Compound & Symmetry & Method & Remark & Volume [Å³ per atom] \\
\hline
In$_{2}$BNP$_{2}$ & Cm & GGA-PBEsol & - & 17 \\
LaRhIn$_{5}$ intermetallic & P4/mmm & HISS+SOC & - & 24 \\
YSc$_{3}$Zn$_{4}$ intermetallic & P4/mmm & SevenNet-0 (machine-learned potential) & - & 20 \\
Pt$_{2}$SO & Fmmm & PET-OMAD-S (machine-learned potential) & - & 15 \\
Fr$_{2}$AgScBr$_{2}$Cl$_{4}$ & I4/mmm & TM & - & 30 \\
InGeS$_{3}$ & P$\bar{3}$1m & r2SCAN+D3(BJ) & - & 22 \\
ruthenium copper platinum oxide Ru$_{2}$CuPtO$_{8}$ & Immm & PET-OMat-S (machine-learned potential) & - & 11 \\
SrPbFeTaO6 & F-43m & HSE & not the ground state & 13 \\